DFT results

Mg2Pd3Sn3 (P63/mcm), (11-20) surface, 7.9 Å film | BLYP (remark: doubtful: it includes the strain energy of another functional's geometry) | surface energy: 0.60 J m-2